Simulation summary

evGW0@PBEsol predicts that RuO4 (C2/c) has a calculated smallest direct gap of 5.283 eV.

GW (G0W0@r2SCAN) gives C10H6Br6N2O2 (P-1) a calculated smallest direct gap of 4.062 eV.

HSE06+D3 gives Rn (Fm-3m) a calculated smallest direct gap of 6.072 eV and a median energy of optical excitations of 10.43 eV.

M06 gives anti-ReO3 Cu3N a calculated smallest direct gap of 2.593 eV. Experiment gives Cu3N (Pm-3m) a smallest direct gap of 2.21 eV (film, deposited in pure N2 at 3.5 Pa, Tauc plot).

hybrid DFT (HSE06) predicts that In2O3 (Cmc2_1) (biaxially strained by -1.5% in the (001) plane) has a calculated smallest direct gap of 2.770 eV, an E_strained − E_unstrained of 3.023 meV atom⁻¹ and a ⟨σ_∥⟩ (tension positive) of -1.617 GPa. In the lab, unstrained In2O3 (bixbyite, Ia-3) shows a band gap of 2.9 eV (direct).

DD-r2SCANH predicts that SiI3 (R-3) has a calculated smallest direct gap of 5.031 eV.

DD-RSH-CAM predicts that Ba3ZrTi2O9 (P-3m1) has a calculated smallest direct gap of 4.744 eV.

PBEsol0 predicts that cubic GeTe (Fm-3m) (at 4 GPa) (remark: doubtful) has a calculated smallest direct gap of 0.823 eV.

HSE06+D3 predicts that C6H10N4O (P-1) (at a pressure of 1 GPa) has a calculated smallest direct gap of 5.128 eV.

DFT-PBEsol gives tetragonal GeS2 (I-42d) a calculated smallest direct gap of 2.620 eV.

DFT (LDA) predicts that InAlSb2 (P3m1) has a calculated smallest direct gap of 0.198 eV.

DD-RSH-CAM predicts that CdI2-type SiS2 has a calculated smallest direct gap of 3.146 eV.

PBEsol+D3(BJ) predicts that CsGeSb (P6_3mc) has a calculated smallest direct gap of 0.362 eV.

r2SCAN0 predicts that C7H12Cl6N6O6 (C2) (at a pressure of 2 GPa) has a calculated smallest direct gap of 6.319 eV.

DFT (r2SCAN) predicts that TlAuCdS2 (P2/c) has a calculated smallest direct gap of 1.845 eV.

DFT-PBEsol predicts that SrPbSn2O6 (I-42m) ((100) biaxial strain, ε_∥ = +3%, ε_⊥ = 0) has a calculated smallest direct gap of 1.479 eV.